Computed values

Compound	Symmetry	Method	Result
Cr2AlB2	Cmmm	DFT (r2SCAN)	volumetric mass density 5.40 g/cm³; energy relative to competing phases -12 meV atom⁻¹; crystal binding energy relative to isolated atoms 4.98 eV atom⁻¹; electronic DOS g(EF) 0.56 per eV per atom
HfLuNaO6Sr2	#9	DFT (r2SCAN)	volumetric mass density 6.57 g/cm³; crystal binding energy relative to isolated atoms 6.12 eV atom⁻¹